First-principles data

fluorinated monoclinic HfO2(-111), with 18.3 F per nm², surface F atom (bonded to Hf, and to Ti of the adsorbate; level with the adsorbate-free surface's top heavy atom; one of 2 alike) beside intact adsorbed TiCl4, coverage 0.76 per nm² by r2SCAN ΔSCF on r2SCAN+rVV10 geometries (remark: its lab check passed, but had no case like this; the surface is metastable, as it has a lower form; partly dissociated, with a bond stretched by over 18%; a bond of the surface opens) → F 1s core ionization energy (relative to the vacuum level of the surface with no adsorbate, calibrated using one experimental peak) 692.01 eV
AlN(0001), with NH2 on three in four of the top Al atoms and NH3 on the rest, F atom (no bond to the surface; accepting 2 H bonds from N) of reacted ClF3 (split into ClF2 (with no bond to the surface) and F (on H)), coverage 1.00 per nm² by HSE06 ΔSCF on r2SCAN+rVV10 geometries (remark: its lab check passed, but had no case like this; the slab has an unscreened polarization field; the slab's own field lowers the top's lines by roughly 0.55 eV against the substrate's; other products may be lower) → F 1s core ionization energy (relative to the vacuum level of the surface with no adsorbate, calibrated using one experimental peak) 686.61 eV